First-principles data

hydroxylated monoclinic ZrO2(-111), with 4.5 bridging OH per nm², surface O atom (bonded to H and 2 Zr; donating an H bond to O; 0.3 Å below the adsorbate-free surface's top heavy atom) beside intact adsorbed SiMe3(OEt), coverage 0.75 per nm²
functional: PBEsol ΔSCF on r²SCAN+rVV10 geometries
remark: its lab check passed, but had no case like this; a bond of the surface opens
O 1s BE (vs. E<sub>vac</sub> of the adsorbate-free surface, one-point calibration to experiment): 535.57 eV
O 1s core-level shift with respect to the substrate line: 0.74 eV

hydroxylated monoclinic HfO2(-111), with 2.3 terminal OH, 2.3 bridging OH and 2.3 H2O per nm², surface O atom (bonded to Hf, and to Si of the adsorbate; accepting 2 H bonds from O; 0.4 Å below the adsorbate-free surface's top heavy atom) beside reacted SiCl4 (split into Cl3Si (on Hf and O) and Cl (with no bond to the surface)), coverage 0.76 per nm²
functional: HSE06 ΔSCF on r²SCAN+rVV10 geometries
remark: its lab check passed, but had no case like this; other products may be lower
O 1s BE (vs. E<sub>vac</sub> of the adsorbate-free surface, one-point calibration to experiment): 535.07 eV
O 1s core-level shift with respect to the substrate line: 0.34 eV

α-cristobalite SiO2(101) with 2.4 OSiMe3 and 2.4 OH per nm², surface O atom (bonded to H and Si, and to Ta of the adsorbate; 3.4 Å below the adsorbate-free surface's top heavy atom) beside intact adsorbed TaF5, coverage 0.61 per nm²
functional: HSE06 ΔSCF on r²SCAN+rVV10 geometries
remark: its lab check passed, but had no case like this; one of several forms of this termination
O 1s BE (vs. E<sub>vac</sub> of the adsorbate-free surface, one-point calibration to experiment): 539.31 eV
O 1s core-level shift with respect to the substrate line: 2.08 eV

clean hexagonal La<sub>2</sub>O<sub>3</sub>(0001), surface O atom (bonded to 4 La; 0.6 Å below the adsorbate-free surface's top heavy atom) beside intact adsorbed pyridine, surface concentration Γ = 0.83 nm⁻²
functional: HSE06 ΔSCF on r²SCAN+rVV10 geometries
remark: its lab check passed, but had no case like this; a little less sure, as it converged slowly
O 1s BE (vs. E<sub>vac</sub> of the adsorbate-free surface, one-point calibration to experiment): 532.94 eV

a-Al<sub>2</sub>O<sub>3</sub> with OH coverage of 7.2 nm⁻², O atom (bonded to C and Si; one of 2 alike) of intact adsorbed (3-aminopropyl)triethoxysilane, surface concentration Γ = 0.45 nm⁻²
functional: HSE06 ΔSCF on r²SCAN+rVV10 geometries
remark: its lab check passed, but had no case like this; one small patch, and a learned potential made the glass; the surface is metastable, as it has a lower form
O 1s BE (vs. E<sub>vac</sub> of the adsorbate-free surface, one-point calibration to experiment): 537.29 eV
O 1s core-level shift with respect to the substrate line: 1.30 eV